Q: What does RPA@PBEsol give for Fe7Co [I4/mmm] (remark: doubtful: it includes the strain energy of another functional's geometry)?
A: The formation energy is -0.01 eV atom⁻¹.

Q: What does r2SCAN give for Mg3CdAg2 [P4/mmm]?
A: The formation energy is -0.19 eV atom⁻¹.

Q: What does TM give for Al7P2As3Sb2 [R3m] (remark: doubtful: it includes the strain energy of another functional's geometry)?
A: The formation energy is -0.28 eV atom⁻¹.

In the lab, EuC2 (phase not stated) shows a formation enthalpy of -15 kcal/mol (298 K).
Q: What does r2SCAN give for europium dicarbide (EuC2) [C2/c]?
A: The formation energy is -0.27 eV atom⁻¹.